Simulation summary

CuW$_2$O$_6$ (Fm$\bar{3}$m) by PET-OMAD-S (machine-learned potential) → volume 13 Å³ per atom
L12 CuPt3 (Pm-3m) by EAM (force field) → volume 14 Å³ per atom